Computed values

At the DFT (LDA) level, Cd$_3$Se$_2$Te [P3m1] ((0001) biaxial strain, ε = +1%) shows an E$_{strained}$ − E$_{unstrained}$ of 1.505 meV atom⁻¹ and a ⟨σ$_∥$⟩ (tension positive) of 0.816 GPa.
At the SevenNet-0 (machine-learned potential) level, Pb5SiC2 [P3m1] (-1.5% biaxial strain in the (0001) plane) shows an E$_{strained}$ − E$_{unstrained}$ of 3.198 meV atom⁻¹ and a ⟨σ$_∥$⟩ (tension positive) of -1.463 GPa.